Computed values

With r2SCAN+SOC, we obtain for a (1 0 0)-oriented surface of Cu2Au3Pd3 (space group Immm, No. 71) (7.8-Å-thick slab) a work function Φ of 5.06 eV.
With PBEsol, we obtain for the (10-10) surface of CaMgCu (space group P-62m) (6.5 Å film) a work function Φ of 2.86 eV.
Calculations on the (100) surface of La6ZnIn (space group I4/mmm) (10.6 Å film) with r2SCAN yield a work function Φ of 2.94 eV.
Calculations on a (0 1 0)-oriented surface of V3C2 (space group Cmcm, No. 63) (9.3-Å-thick slab) with r2SCAN yield a work function Φ of 4.70 eV.
Calculations on a (10-11)-oriented surface of In2Se (space group P-3m1, No. 164) (8.9-Å-thick slab) with r2SCAN+rVV10 yield a work function Φ of 3.86 eV.
Calculations on the (10-10) surface of La2Cu3Al (space group P63/mmc) (9.6 Å film) with vdW-DF3-opt1 yield a work function Φ of 2.64 eV.
With r2SCAN, we obtain for a (0 0 1)-oriented surface of NiMnGe (space group Pnma, No. 62) (14.0-Å-thick slab) a work function Φ of 4.45 eV.
Calculations on a (1 0 0)-oriented surface of Cu2RhTi (space group I4/mmm, No. 139) (5.3-Å-thick slab) with rVV10 yield a work function Φ of 4.73 eV.
With HSE06, we obtain for a (10-11)-oriented surface of Pd3Ta (space group P6_3/mmc, No. 194) (13.2-Å-thick slab) a work function Φ of 4.16 eV.
With r2SCAN+D3(BJ), we obtain for a sheet of Co2AsTe2 (space group P6_3/mmc, No. 194) (1 ML) a work function Φ of 4.71 eV.
Calculations on a (0001)-oriented surface of Sn2Ta (space group P6_422, No. 181) (7.4-Å-thick slab) with HSE06 yield a work function Φ of 4.26 eV.
With PBEsol, we obtain for the (010) surface of Sc3Ru2Co (space group Cmmm) (19.9 Å film) a work function Φ of 4.26 eV.
Calculations on a (1 1 0)-oriented surface of Cu2STe (space group I-42d, No. 122) (5.8-Å-thick slab) with r2SCAN yield a work function Φ of 5.51 eV.
Calculations on a (0 1 0)-oriented surface of SnPd2BaSb (space group P2_1/m, No. 11) (9.3-Å-thick slab) with WC yield a work function Φ of 3.56 eV.
Calculations on a (1 1 0)-oriented surface of Ni5Ti3 (space group P4/mmm, No. 123) (8.7-Å-thick slab) with r2SCAN yield a work function Φ of 4.31 eV.
Calculations on a (11-20)-oriented surface of Cu3NiSr2Si2 (space group P3m1, No. 156) (10.2-Å-thick slab) with r2SCAN+rVV10 yield a work function Φ of 3.45 eV.
With HSE06, we obtain for a sheet of SnSbTe3 (space group P2_1/m, No. 11) (1 ML) a work function Φ of 4.99 eV.
With r2SCAN+D3(BJ), we obtain for the (010) surface of Ta3W2C5 (space group Immm) (6.6 Å film) a work function Φ of 3.69 eV.
With r2SCAN+SOC, we obtain for a (0 0 1)-oriented surface of InTiHf3 (space group Cmcm, No. 63) (8.7-Å-thick slab) a work function Φ of 4.00 eV.
Calculations on the (100) surface of BaAu3Si (space group I4mm) (7.0 Å film) with HSE06 yield a work function Φ of 3.48 eV.
Calculations on a (1 0 0)-oriented surface of AlGa4As5 (space group I-4, No. 82) (4.5-Å-thick slab) with r2SCAN yield a work function Φ of 4.76 eV.
With r2SCAN+rVV10, we obtain for a (1 1 0)-oriented surface of Zn4Pt5W (space group P4/mmm, No. 123) (3.9-Å-thick slab) a work function Φ of 4.94 eV.
With PBEsol, we obtain for a (1 1 0)-oriented surface of Ni3PdB2 (space group Fmm2, No. 42) (5.6-Å-thick slab) a work function Φ of 4.99 eV.
Calculations on a (1 1 0)-oriented surface of Cr3CN (space group Cmcm, No. 63) (7.9-Å-thick slab) with PBEsol yield a work function Φ of 4.24 eV.